Computed values

Within LAK on r2SCAN geometries, an O atom (bonded to 2 Ga and 2 Zn; to 1 Ga and 2 Zn without the defect; 3.82 Å from the defect) at an O vacancy (charge +2; the missing O was bonded to 1 In, 2 Ga and 1 Zn; nearest metals Ga at 1.9 Å, Ga at 2.0 Å, Zn at 2.1 Å, In at 2.5 Å and Zn at 3.7 Å) in amorphous InGaZnO4 of low density (5.24 g/cm³) (remark: such values missed their lab check; a learned potential made the glass; includes a lasting rearrangement of the glass; the sign means little, as η is near 1) is found to have a C_Q(¹⁷O) of 1.74 MHz.